Computed values

Formula, Space group, Method, Static relative permittivity
copper magnesium fluoride (CuMg2F6), #136, r2SCAN and HSE06, 6
Rb2MnCl6, Fm-3m, r2SCAN+U+rVV10 and HSE06, 6
ZrTeO5, C2/c, DFT-r2SCAN, 17
NiCO3, #167, r2SCAN+U and HSE06, 6
Cd3Te2Se, Cc, r2SCAN and r2SCAN+rVV10, 10
Ag2Nb4O11, Cc, DFT-r2SCAN, 145
cubic RbNiF3, -, r2SCAN+U and HSE06, 6
strontium calcium selenide (Sr5CaSe6), #12, r2SCAN and r2SCAN+rVV10, 10